First-principles data

Formula	Case	Functional	Remark	Initial-state O 1s core-level binding energy shift relative to the O average in the defect-free film [eV]	Initial-state O 1s core-level binding energy shift relative to the same atom in the defect-free structure [eV]
amorphous InGaZnO4 of low density (5.24 g/cm³)	O atom (neighbours Ga at 1.88 Å (which has 4 O), In at 2.10 Å (6 O), Zn at 2.22 Å (5 O), In at 2.36 Å (5 O); 2.82 Å from the defect) at an O vacancy (charge +2; the missing O was bonded to 1 In, 1 Ga and 2 Zn; nearest metals In at 2.3 Å, Zn at 2.4 Å, Zn at 2.5 Å, Ga at 2.8 Å and Zn at 3.4 Å)	r²SCAN	not checked against measurements; a learned potential made the glass; without the cell's charged background, about 0.2 eV higher per unit of positive charge; with the core hole its sign may differ	0.47	0.64